First-principles data

- ZrPtGe (F-43m, No. 216), (111) plane strained biaxially by -1%: MACE-MPA-0 (machine-learned potential) E_strain 3.452 meV/atom, mean in-plane stress σ_∥ (positive = tensile) -2.814 GPa
- zinc-blende CdS (F-43m, No. 216), (001) plane strained biaxially by +2.4%, remaining dimensions unchanged: Stillinger-Weber (force field) E_strain 12.49 meV/atom, mean in-plane stress σ_∥ (positive = tensile) 3.215 GPa
- CdTe, (111) plane strained biaxially by +2.25%: r2SCAN+D3(BJ) E_strain 7.838 meV/atom, mean in-plane stress σ_∥ (positive = tensile) 1.586 GPa
- alpha-NiS (P6_3/mmc, No. 194), -2.4% axial strain along [1-100] at fixed cross-section: MACE-MPA-0 (machine-learned potential) E_strain 4.330 meV/atom, uniaxial stress σ (positive in tension) -4.419 GPa
- 3C-SiC (F-43m, No. 216), -2.4% strain applied along the [110] axis: Tersoff (force field) E_strain 8.450 meV/atom, uniaxial stress σ (positive in tension) -10.86 GPa
- Na2HgO2 (I4/mmm, No. 139), (001) plane strained biaxially by -1.5%: PBE+D3 E_strain 1.576 meV/atom, mean in-plane stress σ_∥ (positive = tensile) -1.248 GPa
- TiSi2C3 (I-4m2, No. 119), (001) plane strained biaxially by -0.5%: PET-OMAD-S (machine-learned potential) E_strain 0.575 meV/atom, mean in-plane stress σ_∥ (positive = tensile) -1.653 GPa
- Nb, (001) plane strained biaxially by +0.75%: EAM (force field) E_strain 1.365 meV/atom, mean in-plane stress σ_∥ (positive = tensile) 1.571 GPa